DFT results

We ran PET-MAD-S 1.6 (machine-learned potential) on Sc3SbIn2F14 [Imm2] and found that its lowest zone-center optical phonon frequency (negative if imaginary) is -87.37 cm^-1.
When CrMnPt4Al2 [P4/mmm] is calculated with DFT-PBEsol (remark: not the ground state), the mean density of states in a window of roughly ±0.2 eV centred on E_F is 0.625 states/eV per atom, the spin polarization around the Fermi energy is 54.59 %, the largest on-site spin moment is 3.586 Bohr magnetons, the local orbital moment on the most magnetic species is 0.065 Bohr magnetons, the VRH shear modulus G is 79.89 GPa and the E_Hill is 211.9 GPa.
When C12H12Br4CuN2 [P-1] (at 2 GPa) is calculated with rVV10, the mean density of states in a window of roughly ±0.4 eV centred on E_F is 0.080 states/eV per atom.
We ran AM05 on rhombohedral Ni₃ZnO₇ [R3̄] ((0001) biaxial strain, ε = +2%) and found that its calculated minimum vertical band gap is 0.795 eV.
We ran optB88-vdW on tetragonal tungsten digermanide [I4/mmm] ((110) biaxial strain, ε = +1.2%) and found that its calculated bandgap energy is 0.00 eV.
When hexagonal U₂Fe₃Si [P6₃/mmc] is calculated with DFT-PBEsol, the V/N is 13.6 Å3/atom.
We ran EV93 on orthorhombic Ga₁₀N₈AsP [C222] and found that its mean density of states in a window of roughly ±0.4 eV centred on E_F is 0.051 states/eV per atom.
We ran r2SCAN+D3(BJ) on C18H10Cl2O2Te2 [P-1] and found that its formation enthalpy is -0.10 eV/atom.
We ran PET-MAD-S 1.6 (machine-learned potential) on monoclinic HfNbGaC [Pm] and found that its VRH shear modulus G is 99.90 GPa, its E_Hill is 244.4 GPa, its polycrystalline Poisson's ratio ν (Hill average) is 0.224, its polycrystalline longitudinal sound velocity is 5.394 km/s, its polycrystalline transverse sound velocity is 3.219 km/s and its θ_D from elastic constants is 428.2 K.
We ran hybrid DFT (HSE06) on triclinic Zn₂In₂GaGe [P1] ((001) biaxial strain, ε = -0.8%) (remark: doubtful: this method may have relaxed the cell to another structure than the given one) and found that its V/N is 20.2 Å3/atom.
When cubic Au₄GeSb₃ [Pm3̄m] is calculated with MN12-SX, the mean density of states in a window of roughly ±0.2 eV centred on E_F is 0.344 states/eV per atom.
When Pr2Zr2O5S2 [I4/mmm] (at 7.5 GPa) is calculated with DFT-PBEsol, the largest on-site spin moment is 1.882 Bohr magnetons.